First-principles data

CNb₂Si₂Sr [P4/mmm] / SOGGA11 / formation energy -0.51 eV/atom
LaNS₂Sc₂ [P3̄m1] / PBEsol / formation energy -1.95 eV/atom